According to PBEsol, the band of the rock of CH3 bonded to C (mixed with the rock of CH2 bonded to C and N; the lower in wavenumber of 2 such; 2 modes per cell) at the reacting site after the step N-H* + Hf(NEtMe)4 → N-Hf(NEtMe)3* + HNEtMe on (NH₂ + H)/Si(100)-(2×1) with one pair on every dimer and all pairs oriented alike along the row (1.2 nm² cell) (remark: not checked against measurements; the product may have lower forms; rough, from few k-points) has an absolute IR intensity A per cell (E ∥ surface, both directions summed) of 5.6 km/mol.

According to PBEsol, the band of the antisymmetric Hf-O stretch of O bonded to two Hf and Mo (mixed with the Hf-O stretch of O bonded to two Hf and Mo; antisymmetric Mo-O stretch of O bonded to two Hf and Mo; the lower in wavenumber of 2 such; one mode per cell) at the reacting site after the step O-H* + O-MoO2Cl* → (O)2MoO2* + HCl (earlier: MoO2Cl2 binds at O-H and loses Cl as HCl) on hydroxylated monoclinic HfO₂(001) slab carrying 7.6 bridging OH groups per square nanometer (1.1 nm² cell) (remark: not checked against measurements; the product may have lower forms; less sure, as it couples to atoms that were held) has an out-of-plane IR intensity per cell of 0.6 km/mol.

According to r2SCAN+rVV10, the band of the Si-O stretch of O bonded to Hf and Si (mixed with the Hf-O stretch of O bonded to Hf and Si; one mode per cell) at the reacting site before the step O-HfCl3* + tBuOH → O-HfCl2(OtBu)* + HCl (earlier: HfCl4 binds at O-H and loses Cl as HCl) on α-cristobalite SiO₂(101) surface with 4.9 single silanol groups per nm² (1.6 nm² cell) (remark: not checked against measurements) has an out-of-plane IR intensity per cell of 360 km/mol.

At the r2SCAN+rVV10 level, the band of the antisymmetric N-H stretch of NH2 bonded to Si (the higher in wavenumber of 2 such; one mode per cell) at the reacting site after the step N-H* + SiMe3(NMe2) → N-SiMe3* + HNMe2 on a-Si₃N₄ surface (4.3 NH₂ nm⁻², 4.3 NH nm⁻²) (1.2 nm² cell) (remark: not checked against measurements; one small patch, and a learned potential made the glass; the product may have lower forms) shows an out-of-plane IR intensity per cell of 1.9 km/mol.

According to PBEsol, the band of the bend of OH bonded to two Al (the lower in wavenumber of 2 such; 2 modes per cell) at the reacting site before the step O-H* + Ru(EtCp)2 → O-Ru(EtCp)* + EtCpH on hydroxylated α-Al₂O₃(0001) with a bridging OH density of 15.3 nm⁻² (1.4 nm² cell) (remark: not checked against measurements; less sure, as it couples to atoms that were held) has an out-of-plane IR intensity per cell of 4.8 km/mol.